Calculated properties

detailed balance with unit sticking on r²SCAN+rVV10//rev-vdW-DF2 gives Ru(acac)2(CO)2 adsorbed on Ru/Si-terminated CsCl-type RuSi(110) (acac: acetylacetonate) (remark: the same calculation in rev-vdW-DF2 missed its lab check on binding energies) a log10(k$_{des}$/s⁻¹) at 200 °C of 8.5, a log10(k$_{des}$/s⁻¹) at 300 °C of 10.6 and a log10(k$_{des}$/s⁻¹) at 400 °C of 12.1.

detailed balance with unit sticking on rev-vdW-DF2 predicts that Ru(chd)(CO)3 adsorbed on Ru(0001) (chd: 1,3-cyclohexadiene) (remark: this method missed its lab check on binding energies) has a log10(k$_{des}$/s⁻¹) at 200 °C of -19.1, a log10(k$_{des}$/s⁻¹) at 300 °C of -12.1 and a log10(k$_{des}$/s⁻¹) at 400 °C of -7.3.

detailed balance with unit sticking on r²SCAN+rVV10//rev-vdW-DF2 gives AlH$_2$(N(CH$_3$)$_2$) on RuAl(100) terminated by aluminum (remark: the same calculation in rev-vdW-DF2 missed its lab check on binding energies) a log10(k$_{des}$/s⁻¹) at 200 °C of -12.4, a log10(k$_{des}$/s⁻¹) at 300 °C of -7.0 and a log10(k$_{des}$/s⁻¹) at 400 °C of -3.3.

detailed balance with unit sticking on RPBE//rev-vdW-DF2 predicts that CH$_2$C(OH)CHCO on Rh(111) (remark: the same calculation in rev-vdW-DF2 missed its lab check on binding energies) has a log10(k$_{des}$/s⁻¹) at 200 °C of 6.1, a log10(k$_{des}$/s⁻¹) at 300 °C of 8.5 and a log10(k$_{des}$/s⁻¹) at 400 °C of 10.1.

detailed balance with unit sticking on RPBE//rev-vdW-DF2 gives CH$_2$CHCCH on Mo(321) (remark: the same calculation in rev-vdW-DF2 missed its lab check on binding energies) a log10(k$_{des}$/s⁻¹) at 200 °C of -19.8, a log10(k$_{des}$/s⁻¹) at 300 °C of -13.0 and a log10(k$_{des}$/s⁻¹) at 400 °C of -8.2.

detailed balance with unit sticking on rev-vdW-DF2 predicts that adsorbed AlH$_2$I on Al-terminated θ-CuAl$_2$(001) (remark: this method missed its lab check on binding energies) has a log10(k$_{des}$/s⁻¹) at 200 °C of -2.4, a log10(k$_{des}$/s⁻¹) at 300 °C of 1.0 and a log10(k$_{des}$/s⁻¹) at 400 °C of 3.4.

detailed balance with unit sticking on rev-vdW-DF2 gives a cyclo[CH$_2$CH$_2$CH$_2$CH$_2$CH$_2$CH$_2$] adsorbate on C54-structured TiSi$_2$(111) with Si termination (remark: this method missed its lab check on binding energies) a log10(k$_{des}$/s⁻¹) at 200 °C of 11.0, a log10(k$_{des}$/s⁻¹) at 300 °C of 11.7 and a log10(k$_{des}$/s⁻¹) at 400 °C of 12.1.

detailed balance with unit sticking on rev-vdW-DF2 predicts that cyclo[CH(CH2CH3)CH2CH2CH2CH2] adsorbed on Ir(211) (remark: this method missed its lab check on binding energies) has a log10(k$_{des}$/s⁻¹) at 200 °C of 6.1, a log10(k$_{des}$/s⁻¹) at 300 °C of 8.0 and a log10(k$_{des}$/s⁻¹) at 400 °C of 9.3.

detailed balance with unit sticking on optB88-vdW//rev-vdW-DF2 gives CH3NCH2 adsorbed on Si-terminated ZrSi2(021) (axes c < a < b) (remark: the same calculation in rev-vdW-DF2 missed its lab check on binding energies) a log10(k$_{des}$/s⁻¹) at 200 °C of 0.1, a log10(k$_{des}$/s⁻¹) at 300 °C of 3.3 and a log10(k$_{des}$/s⁻¹) at 400 °C of 5.4.

detailed balance with unit sticking on optB88-vdW//rev-vdW-DF2 predicts that CH$_3$NH$_2$ on Ni(111) (remark: the same calculation in rev-vdW-DF2 missed its lab check on binding energies) has a log10(k$_{des}$/s⁻¹) at 200 °C of 4.9, a log10(k$_{des}$/s⁻¹) at 300 °C of 6.9 and a log10(k$_{des}$/s⁻¹) at 400 °C of 8.2.

detailed balance with unit sticking on rev-vdW-DF2 predicts that SiH$_3$I on Co/Si-terminated CoSi(100) (remark: this method missed its lab check on binding energies; some starts fell apart, so it may be short-lived) has a log10(k$_{des}$/s⁻¹) at 200 °C of -4.4, a log10(k$_{des}$/s⁻¹) at 300 °C of -0.7 and a log10(k$_{des}$/s⁻¹) at 400 °C of 1.8.

detailed balance with unit sticking on RPBE//rev-vdW-DF2 gives atomic Zn adsorbed on Co(0001) (remark: the same calculation in rev-vdW-DF2 missed its lab check on binding energies) a log10(k$_{des}$/s⁻¹) at 200 °C of 3.9, a log10(k$_{des}$/s⁻¹) at 300 °C of 5.6 and a log10(k$_{des}$/s⁻¹) at 400 °C of 6.8.

detailed balance with unit sticking on RPBE//rev-vdW-DF2 predicts that adsorbed MoF$_5$ on silicon-terminated MoSi$_2$(10-11) (hexagonal polymorph) (remark: the same calculation in rev-vdW-DF2 missed its lab check on binding energies; the surface itself rearranges) has a log10(k$_{des}$/s⁻¹) at 200 °C of 9.8, a log10(k$_{des}$/s⁻¹) at 300 °C of 11.4 and a log10(k$_{des}$/s⁻¹) at 400 °C of 12.5.

detailed balance with unit sticking on RPBE//rev-vdW-DF2 predicts that SiH$_3$F(ads) on Mo$_5$Si$_3$(110) with Si termination (remark: the same calculation in rev-vdW-DF2 missed its lab check on binding energies) has a log10(k$_{des}$/s⁻¹) at 200 °C of 10.1, a log10(k$_{des}$/s⁻¹) at 300 °C of 11.2 and a log10(k$_{des}$/s⁻¹) at 400 °C of 11.9.

detailed balance with unit sticking on rev-vdW-DF2 predicts that MoO$_2$Cl(ads) on Mo$_3$Si(110) with Si termination (remark: this method missed its lab check on binding energies) has a log10(k$_{des}$/s⁻¹) at 200 °C of -26.2, a log10(k$_{des}$/s⁻¹) at 300 °C of -18.4 and a log10(k$_{des}$/s⁻¹) at 400 °C of -12.9.

detailed balance with unit sticking on RPBE//rev-vdW-DF2 gives Al(CH$_3$)$_2$Cl(ads) on Al$_3$Ta(110) with Al termination (remark: the same calculation in rev-vdW-DF2 missed its lab check on binding energies) a log10(k$_{des}$/s⁻¹) at 200 °C of 12.1, a log10(k$_{des}$/s⁻¹) at 300 °C of 13.1 and a log10(k$_{des}$/s⁻¹) at 400 °C of 13.7.

detailed balance with unit sticking on optB88-vdW//rev-vdW-DF2 predicts that Al(N(CH$_3$)$_2$)(CH$_3$)$_2$* on Al-terminated Al$_3$Ti(110) (remark: the same calculation in rev-vdW-DF2 missed its lab check on binding energies; some starts fell apart, so it may be short-lived) has a log10(k$_{des}$/s⁻¹) at 200 °C of 2.4, a log10(k$_{des}$/s⁻¹) at 300 °C of 5.3 and a log10(k$_{des}$/s⁻¹) at 400 °C of 7.4.

detailed balance with unit sticking on RPBE//rev-vdW-DF2 predicts that Cl adatom on Cu(111) (remark: the same calculation in rev-vdW-DF2 missed its lab check on binding energies) has a log10(k$_{des}$/s⁻¹) at 200 °C of -15.4, a log10(k$_{des}$/s⁻¹) at 300 °C of -10.3 and a log10(k$_{des}$/s⁻¹) at 400 °C of -6.7.

detailed balance with unit sticking on optB88-vdW//rev-vdW-DF2 predicts that CH$_3$CN on N/Ti-terminated TiN(100) (remark: the same calculation in rev-vdW-DF2 missed its lab check on binding energies) has a log10(k$_{des}$/s⁻¹) at 200 °C of 8.1, a log10(k$_{des}$/s⁻¹) at 300 °C of 9.3 and a log10(k$_{des}$/s⁻¹) at 400 °C of 10.1.

detailed balance with unit sticking on r²SCAN+rVV10//rev-vdW-DF2 predicts that AlH$_2$(CH$_2$CHCH$_2$) on Al/Rh-terminated RhAl(110) (remark: the same calculation in rev-vdW-DF2 missed its lab check on binding energies) has a log10(k$_{des}$/s⁻¹) at 200 °C of -21.7, a log10(k$_{des}$/s⁻¹) at 300 °C of -15.1 and a log10(k$_{des}$/s⁻¹) at 400 °C of -10.5.

detailed balance with unit sticking on r²SCAN+rVV10//rev-vdW-DF2 predicts that SiCl$_3$N(CH$_3$)$_2$ adsorbed on Si-terminated PtSi(011) (axes b < a < c) (remark: the same calculation in rev-vdW-DF2 missed its lab check on binding energies) has a log10(k$_{des}$/s⁻¹) at 200 °C of 7.6, a log10(k$_{des}$/s⁻¹) at 300 °C of 9.5 and a log10(k$_{des}$/s⁻¹) at 400 °C of 10.8.

detailed balance with unit sticking on RPBE//rev-vdW-DF2 predicts that H2O adsorbed on Si-terminated HfSi(210) (axes b < c < a) (remark: the same calculation in rev-vdW-DF2 missed its lab check on binding energies) has a log10(k$_{des}$/s⁻¹) at 200 °C of 9.7, a log10(k$_{des}$/s⁻¹) at 300 °C of 10.6 and a log10(k$_{des}$/s⁻¹) at 400 °C of 11.2.

detailed balance with unit sticking on r²SCAN+rVV10//rev-vdW-DF2 gives CH$_2$CNH on Ni/Si-terminated NiSi(111) (remark: the same calculation in rev-vdW-DF2 missed its lab check on binding energies) a log10(k$_{des}$/s⁻¹) at 200 °C of -11.9, a log10(k$_{des}$/s⁻¹) at 300 °C of -6.5 and a log10(k$_{des}$/s⁻¹) at 400 °C of -2.8.

detailed balance with unit sticking on r²SCAN+rVV10//rev-vdW-DF2 gives CH3CCN(CH3)CH3 adsorbed on the Al/Ni-terminated NiAl(110) surface (remark: the same calculation in rev-vdW-DF2 missed its lab check on binding energies) a log10(k$_{des}$/s⁻¹) at 200 °C of -6.7, a log10(k$_{des}$/s⁻¹) at 300 °C of -2.1 and a log10(k$_{des}$/s⁻¹) at 400 °C of 1.1.